First-principles data

According to DFT-HSE06, monoclinic GdRuO$_4$ (C2/c) has a calculated band gap of 2.20 eV.